Computed values

Calculations on intermetallic SrYAlGa₃ (R3m) with HSE yield an atomic volume of 21 Å^3/atom.